Calculated properties

crystal, space group, method, computed energy gap [eV], experiment
WC-type VN, P-6m2, HSE, 0.00, "VN (NaCl type, Fm-3m): band gap = 0 eV (a metal, no gap)"
Cs2PtTe2, Immm, HSE, 1.77, -